Calculated properties

clean Si(100)-p(2×2) surface with asymmetric dimers, surface Si atom (bonded to 3 Si, and to N of the adsorbate; 0.4 Å below the adsorbate-free surface's top heavy atom) beside reacted SiH2(NHtBu)2 (split into C8H21N2Si (on Si) and H (on Si)), coverage 0.42 per nm² by r²SCAN ΔSCF on r²SCAN+rVV10 geometries (remark: its lab check passed, but had no case like this; other products may be lower) => Si 2p3/2 core ionization energy (relative to the vacuum level of the surface with no adsorbate, calibrated using one experimental peak) 104.98 eV, Si 2p3/2 relative binding energy (substrate line set to zero) 0.73 eV, Si 2p3/2 initial-state shift vs. the substrate line 0.61 eV, final-state contribution to the Si 2p3/2 core-level shift relative to the substrate peak 0.12 eV